First-principles data

| Formula | Case | Method | Remark | Bond dissociation energy at 0 K [eV] |
|---|---|---|---|---|
| the gas-phase dissociation MoCp(NH2) → MoCp + NH2 | - | r²SCAN-D4//ωB97X-D3(BJ) | not checked against measurements | 4.08 |
| gas-phase dissociation Ir(Me-amd)(C2H4) → Ir(Me-amd) + C2H4 | Me-amd: N,N'-dimethylacetamidinato | PBE0-D3(BJ)//ωB97X-D3(BJ) | not checked against measurements | 2.72 |
| cleavage of the SiH₃CHSiH₃–H bond in gas-phase CH₂(SiH₃)₂ | parent molecule: 1,3-disilapropane | B2GP-PLYP-D3(BJ)//ωB97X-D3(BJ) | not checked against measurements | 4.12 |
| gas-phase dissociation Ru(Me-amd)(CO) → Ru(CO) + Me-amd | Me-amd: N,N'-dimethylacetamidinato | r²SCAN-D4//ωB97X-D3(BJ) | not checked against measurements | 3.36 |
| cleavage of the SbO–O bond in gas-phase SbO₂ | - | CCSD(T)//ωB97X-D3(BJ) | not checked against measurements | 2.98 |
| gas-phase dissociation Ni(CO)2(PMe3) → Ni(CO)2 + PMe3 | - | ωB97M-V//ωB97X-D3(BJ) | not checked against measurements | 1.47 |
| the gas-phase dissociation FeI(CO)3 → Fe(CO)3 + I | - | B2GP-PLYP-D3(BJ)//ωB97X-D3(BJ) | not checked against measurements; a ground state's spin is unsure; spin-contaminated | 2.61 |
| cleavage of the TiH₂Cl–Cl bond in gas-phase TiH₂Cl₂ | - | PBE0-D3(BJ)//ωB97X-D3(BJ) | not checked against measurements | 4.31 |
| the gas-phase dissociation P(OEt)2 → P(OEt) + OEt | - | ωB97M-V//ωB97X-D3(BJ) | not checked against measurements; a structure keeps a stray imaginary mode | 3.59 |
| gas-phase dissociation TaCl4(dmp) → TaCl4 + dmp | dmp: 3-dimethylaminopropyl | ωB97M-V//ωB97X-D3(BJ) | not checked against measurements | 3.21 |
| cleavage of the TiOF–F bond in gas-phase TiOF₂ | - | r²SCAN-D4//ωB97X-D3(BJ) | not checked against measurements; an electronic state is unsure | 6.47 |
| gas-phase dissociation Hf(NHMe)(OMe)3 → Hf(OMe)3 + NHMe | - | r²SCAN-D4//ωB97X-D3(BJ) | not checked against measurements | 3.91 |
| the gas-phase dissociation TaOF2 → TaOF + F | - | r²SCAN-D4//ωB97X-D3(BJ) | not checked against measurements | 6.81 |
| cleavage of the LaCl(SH)–Cl bond in gas-phase LaCl₂(SH) | - | r²SCAN-D4//ωB97X-D3(BJ) | not checked against measurements | 5.30 |
| gas-phase dissociation WO2(NEtMe)2 → WO2(NEtMe) + NEtMe | - | B2GP-PLYP-D3(BJ)//ωB97X-D3(BJ) | not checked against measurements | 4.03 |
| gas-phase dissociation PH2(NEtMe) → PH(NEtMe) + H | - | CCSD(T)//ωB97X-D3(BJ) | not checked against measurements | 3.13 |